DFT results

At the r²SCAN+rVV10 level, ScNi2 (110) on top of LaYO3 (100) (remark: this method failed a lab check: work of separation) shows a work of separation of 2.07 J/m². At the r²SCAN+rVV10 level, Ti2Se (110) on top of AlP (110) shows a shortest distance across of 2.37 Å and an interface dipole of -1.11 eV. According to r²SCAN+rVV10, a Sn (100) coating on tetragonal zirconia-type HfO2 (001) has a spacing of 2.58 Å. According to r²SCAN+rVV10 with HSE06 band edges, a SnS (100)/CaF2 (111) heterostructure has a valence offset (film less substrate) of 5.08 eV and a conduction offset (film less substrate) of -3.18 eV.